## the reaction AlH(N(CH3)3)* → AlH* + N(CH3)3* on Al-terminated Ni2Al3(10-11)
harmonic transition-state theory on r2SCAN+rVV10//rev-vdW-DF2 results
remark: the same calculation in rev-vdW-DF2 missed its lab check on barriers
log10 of the forward rate constant in s⁻¹ (200 °C): 5.1
log10 of the forward rate constant in s⁻¹ (300 °C): 6.6
log10 of the forward rate constant in s⁻¹ (400 °C): 7.6
log10 of the backward rate constant in s⁻¹ (300 °C, per site at unit coverages): 5.5

## the reaction MoI4* + Si* → MoI3* + SiI* on Mo(110) precovered with 10.7 Si per nm², 1.12 nm² cell
harmonic transition-state theory on r2SCAN+rVV10//rev-vdW-DF2 results
remark: the same calculation in rev-vdW-DF2 missed its lab check on clean surfaces' barriers; an adsorbed state may be short-lived; a lower path, on which other bonds change too, may exist; may be too fast, as any rise to the separated fragments isn't counted
log10 of the forward rate constant in s⁻¹ (200 °C, per site at unit coverages): 6.0
log10 of the forward rate constant in s⁻¹ (300 °C, per site at unit coverages): 7.1
log10 of the forward rate constant in s⁻¹ (400 °C, per site at unit coverages): 7.9

## reaction Rh(CH2CHCHCH2)(Cp)* + O* → Rh(cyclo[CCHCHCHCH])(CH2CHCHCH2)* + OH* on Rh(111) precovered with 10.2 O per nm², surface cell area 1.57 nm²
harmonic transition-state theory on optB88-vdW//rev-vdW-DF2 results
remark: the same calculation in rev-vdW-DF2 missed its lab check on clean surfaces' barriers; an adsorbate's ring lies on the surface, and has nearly left its metal; the barrier may be too high, as the path starts above the reactants' lowest state; may be too fast, as any rise to the separated fragments isn't counted
log10 of the forward rate constant in s⁻¹ (200 °C, per site at unit coverages): -1.2
log10 of the forward rate constant in s⁻¹ (300 °C, per site at unit coverages): 1.5
log10 of the forward rate constant in s⁻¹ (400 °C, per site at unit coverages): 3.4

## Si3H8* dissociation to SiH3SiHSiH3* + H* on the (111) face of Si-terminated NiSi2 carrying 1.7 PF3 per nm², surface cell area 1.15 nm²
harmonic transition-state theory on RPBE//rev-vdW-DF2 results
remark: the reactant is unbound in this method, so this means little
log10 of the forward rate constant in s⁻¹ (200 °C): 5.3
log10 of the forward rate constant in s⁻¹ (300 °C): 6.5
log10 of the forward rate constant in s⁻¹ (400 °C): 7.4

## SiFI(ads) → SiF(ads) + I(ads) on CoSi2(110) with mixed Co/Si termination
harmonic transition-state theory on RPBE//rev-vdW-DF2 results
log10 of the forward rate constant in s⁻¹ (200 °C): 10.9
log10 of the forward rate constant in s⁻¹ (300 °C): 11.2
log10 of the forward rate constant in s⁻¹ (400 °C): 11.4
log10 of the backward rate constant in s⁻¹ (300 °C, per site at unit coverages): 5.9

## reaction Al(iPr-amd)I2* → AlI2* + iPr-amd* on Al/Cu-terminated θ-CuAl2(101), iPr-amd: N,N'-diisopropylacetamidinate
harmonic transition-state theory on optB88-vdW//rev-vdW-DF2 results
remark: the same calculation in rev-vdW-DF2 missed its lab check on barriers
log10 of the forward rate constant in s⁻¹ (200 °C): 10.1
log10 of the forward rate constant in s⁻¹ (300 °C): 10.6
log10 of the forward rate constant in s⁻¹ (400 °C): 11.0
log10 of the backward rate constant in s⁻¹ (300 °C, per site at unit coverages): 10.7
log10 of the reaction probability per collision from the gas (300 °C): 0.0

## reaction RuF5* → RuF4* + F* on Ru/Si-terminated CsCl-type RuSi(110) precovered with 4.1 I per nm², surface cell area 0.97 nm²
harmonic transition-state theory on RPBE//rev-vdW-DF2 results
remark: the surface itself rearranges; an adsorbed state may be short-lived; it may split as it lands; the layer rearranges into a higher form than its reference, and a lower one may exist; no saddle, as the path falls straight to the products; may be too fast, as any rise to the separated fragments isn't counted
log10 of the forward rate constant in s⁻¹ (200 °C): 12.0
log10 of the forward rate constant in s⁻¹ (300 °C): 12.2
log10 of the forward rate constant in s⁻¹ (400 °C): 12.3

## reaction Ru(Me-amd)2* + O* → Ru(CH3NC(CH3)NCH2)(Me-amd)* + OH* on Ru(10-15), Me-amd: N,N'-dimethylacetamidinate
harmonic transition-state theory on RPBE//rev-vdW-DF2 results
remark: the barrier may be far too high, as the path may not begin at the reactant's lowest pose
log10 of the forward rate constant in s⁻¹ (200 °C, per site at unit coverages): -5.8
log10 of the forward rate constant in s⁻¹ (300 °C, per site at unit coverages): -2.6
log10 of the forward rate constant in s⁻¹ (400 °C, per site at unit coverages): -0.4
log10 of the backward rate constant in s⁻¹ (300 °C, per site at unit coverages): -2.3

## reaction Pt(MeCp)(CH3)* → Pt(MeCp)* + CH3* on Pt(111)
harmonic transition-state theory on RPBE//rev-vdW-DF2 results
remark: an adsorbate's ring lies on the surface, and has nearly left its metal
log10 of the forward rate constant in s⁻¹ (200 °C): 5.0
log10 of the forward rate constant in s⁻¹ (300 °C): 6.3
log10 of the forward rate constant in s⁻¹ (400 °C): 7.3

## reaction Zr(cyclo[CCHCHCHCH])* → Zr* + cyclo[CCHCHCHCH]* on Al-terminated D023-ZrAl3(110)
harmonic transition-state theory on r2SCAN+rVV10//rev-vdW-DF2 results
remark: the same calculation in rev-vdW-DF2 missed its lab check on barriers
log10 of the forward rate constant in s⁻¹ (200 °C): -12.9
log10 of the forward rate constant in s⁻¹ (300 °C): -8.3
log10 of the forward rate constant in s⁻¹ (400 °C): -5.1
log10 of the backward rate constant in s⁻¹ (300 °C, per site at unit coverages): 6.2

## reaction Ni(tmeda)(CH3)Cl* → Ni(tmeda)Cl* + CH3* on Al-terminated NiAl(100), tmeda: tetramethylethylenediamine
harmonic transition-state theory on optB88-vdW//rev-vdW-DF2 results
remark: the same calculation in rev-vdW-DF2 missed its lab check on barriers; a bond is so stretched that an adsorbate may be little more than its pieces; the saddle has no imaginary mode on a rigid slab
log10 of the forward rate constant in s⁻¹ (200 °C): 9.1
log10 of the forward rate constant in s⁻¹ (300 °C): 9.7
log10 of the forward rate constant in s⁻¹ (400 °C): 10.1

## reaction Ru(dmbd)* → Ru(CH3C(CH)C(CH2)CH3)* + H* on Al/Ru-terminated RuAl(110), dmbd: 2,3-dimethylbutadiene
harmonic transition-state theory on rev-vdW-DF2 results
remark: this method missed its lab check on barriers; the barrier may be too low, as DFT didn't follow the whole path
log10 of the forward rate constant in s⁻¹ (200 °C): 6.4
log10 of the forward rate constant in s⁻¹ (300 °C): 7.5
log10 of the forward rate constant in s⁻¹ (400 °C): 8.2
log10 of the backward rate constant in s⁻¹ (300 °C, per site at unit coverages): 6.0

## elementary step Ta(HN(CH3)2)(NH)* → Ta(NH)* + HN(CH3)2* over ε-TaN(10-11) with N termination
harmonic transition-state theory on r2SCAN+rVV10//rev-vdW-DF2 results
remark: the same calculation in rev-vdW-DF2 missed its lab check on barriers
log10 of the forward rate constant in s⁻¹ (200 °C): 4.2
log10 of the forward rate constant in s⁻¹ (300 °C): 5.8
log10 of the forward rate constant in s⁻¹ (400 °C): 6.9
log10 of the backward rate constant in s⁻¹ (300 °C, per site at unit coverages): 4.3

## splitting of surface-bound SiH2Br2 into surface-bound SiHBr2 and one hydrogen adatom on the molybdenum/silicon-terminated (110) face of tetragonal MoSi2
harmonic transition-state theory on rev-vdW-DF2 results
remark: this method missed its lab check on barriers; it probably has a faster way to split; no saddle was found on the path
log10 of the forward rate constant in s⁻¹ (200 °C): 13.0
log10 of the forward rate constant in s⁻¹ (300 °C): 13.1
log10 of the forward rate constant in s⁻¹ (400 °C): 13.1
log10 of the backward rate constant in s⁻¹ (300 °C, per site at unit coverages): 12.2
log10 of the reaction probability per collision from the gas (300 °C): 0.0

## splitting of CH2* into CH* and H* on Si-terminated RhSi(011) in the MnP structure type, indexed with b < a < c, precovered by 12.6 Si per square nanometre, surface cell area 1.58 nm²
harmonic transition-state theory on RPBE//rev-vdW-DF2 results
remark: the search may have missed a lower arrangement of the layer
log10 of the forward rate constant in s⁻¹ (200 °C): -2.3
log10 of the forward rate constant in s⁻¹ (300 °C): 0.4
log10 of the forward rate constant in s⁻¹ (400 °C): 2.3
log10 of the backward rate constant in s⁻¹ (300 °C, per site at unit coverages): -3.1

## SiH2I2* → SiHI2* + H* on Cl-precovered, Si-terminated NbSi2(10-12) (9.1 Cl/nm²), surface cell area 1.53 nm²
harmonic transition-state theory on r2SCAN+rVV10//rev-vdW-DF2 results
remark: the same calculation in rev-vdW-DF2 missed its lab check on clean surfaces' barriers; the surface itself rearranges; the layer rearranges into a lower form than its reference; it may split as it lands; the layer has a lower arrangement that the search missed; counts from the reactant's rearranged layer; the top may be too high, as its layer is in a higher form than the reactant's; the search may have missed a lower arrangement of the layer; may include a further rebuilding of the surface
log10 of the forward rate constant in s⁻¹ (200 °C): -8.1
log10 of the forward rate constant in s⁻¹ (300 °C): -4.4
log10 of the forward rate constant in s⁻¹ (400 °C): -1.7

## surface reaction CH2C(O)O* + O* ⟶ CHC(O)O* + OH* on the Ir(100) slab
harmonic transition-state theory on RPBE//rev-vdW-DF2 results
log10 of the forward rate constant in s⁻¹ (200 °C, per site at unit coverages): 0.9
log10 of the forward rate constant in s⁻¹ (300 °C, per site at unit coverages): 3.0
log10 of the forward rate constant in s⁻¹ (400 °C, per site at unit coverages): 4.5
log10 of the backward rate constant in s⁻¹ (300 °C, per site at unit coverages): -1.2

## elementary step cyclo[CH(SiI2)CHCHCHCH]_ads → cyclo[CH(SiI)CHCHCHCH]_ads + I_ads at the Si-terminated Mo5Si3(110) surface
harmonic transition-state theory on optB88-vdW//rev-vdW-DF2 results
remark: the same calculation in rev-vdW-DF2 missed its lab check on barriers; only an estimate, as no saddle converged
log10 of the forward rate constant in s⁻¹ (200 °C): 10.3
log10 of the forward rate constant in s⁻¹ (300 °C): 10.6
log10 of the forward rate constant in s⁻¹ (400 °C): 10.9

## adsorbed cyclo[C(CH2CH3)(SiCl2)CHCHCHCH] → adsorbed ethylcyclopentadienyl + adsorbed SiCl2 on NiSi(010), Ni/Si-terminated, axes b < a < c
harmonic transition-state theory on rev-vdW-DF2 results
remark: this method missed its lab check on barriers
log10 of the forward rate constant in s⁻¹ (200 °C): 1.2
log10 of the forward rate constant in s⁻¹ (300 °C): 3.3
log10 of the forward rate constant in s⁻¹ (400 °C): 4.7
log10 of the backward rate constant in s⁻¹ (300 °C, per site at unit coverages): 0.5

## surface reaction AlH2(Me-amd)(ads) → AlH2(ads) + Me-amd(ads) on Co(0001), Me-amd: N,N'-dimethylacetamidinate
harmonic transition-state theory on rev-vdW-DF2 results
remark: this method missed its lab check on barriers; only an estimate, as no saddle converged; a reactant or product has no intact minimum; further bonds break past the saddle
log10 of the forward rate constant in s⁻¹ (200 °C): 0.1
log10 of the forward rate constant in s⁻¹ (300 °C): 2.4
log10 of the forward rate constant in s⁻¹ (400 °C): 4.0
log10 of the reaction probability per collision from the gas (300 °C): 0.0

## the reaction TiF4* + SiI3* → TiF3* + SiFI3* on Si/Ti-terminated C54-TiSi2(131) (axes a < b < c)
harmonic transition-state theory on r2SCAN+rVV10//rev-vdW-DF2 results
remark: the same calculation in rev-vdW-DF2 missed its lab check on barriers; only an estimate, as no saddle converged
log10 of the forward rate constant in s⁻¹ (200 °C, per site at unit coverages): -4.8
log10 of the forward rate constant in s⁻¹ (300 °C, per site at unit coverages): -1.8
log10 of the forward rate constant in s⁻¹ (400 °C, per site at unit coverages): 0.3

## reaction SiCl4* → SiCl3* + Cl* on Si-terminated PtSi(011) (axes b < a < c) precovered with 3.8 PF3 per nm², surface cell area 1.58 nm²
harmonic transition-state theory on r2SCAN+rVV10//rev-vdW-DF2 results
remark: the same calculation in rev-vdW-DF2 missed its lab check on clean surfaces' barriers; the layer has a lower arrangement that the search missed; the barrier may be too high, as the path starts above the reactants' lowest state; the surface itself rearranges; the layer rearranges into a higher form than its reference, and a lower one may exist; may be too fast, as any rise to the separated fragments isn't counted
log10 of the forward rate constant in s⁻¹ (200 °C): -0.8
log10 of the forward rate constant in s⁻¹ (300 °C): 1.5
log10 of the forward rate constant in s⁻¹ (400 °C): 3.1
log10 of the reaction probability per collision from the gas (300 °C, if the layer doesn't block it): -10.9

## Al(CH3)2Cl* → Al(CH3)Cl* + CH3* on Ta-precovered, Al-terminated Al3Ta(110) (17.9 Ta/nm²), surface cell area 1.4 nm²
harmonic transition-state theory on r2SCAN+rVV10//rev-vdW-DF2 results
remark: the same calculation in rev-vdW-DF2 missed its lab check on clean surfaces' barriers; a bond is so stretched that an adsorbate may be little more than its pieces; an adsorbed state may be short-lived; it may split as it lands; no saddle, as the path falls straight to the products; may be too fast, as any rise to the separated fragments isn't counted; further bonds break past the saddle
log10 of the forward rate constant in s⁻¹ (200 °C): 12.4
log10 of the forward rate constant in s⁻¹ (300 °C): 12.5
log10 of the forward rate constant in s⁻¹ (400 °C): 12.5

## SiHI(ads) → SiH(ads) + I(ads) on HfSi(210) (Si termination, b < c < a setting)
harmonic transition-state theory on rev-vdW-DF2 results
remark: this method missed its lab check on barriers
log10 of the forward rate constant in s⁻¹ (200 °C): 11.3
log10 of the forward rate constant in s⁻¹ (300 °C): 11.6
log10 of the forward rate constant in s⁻¹ (400 °C): 11.7
log10 of the backward rate constant in s⁻¹ (300 °C, per site at unit coverages): 11.7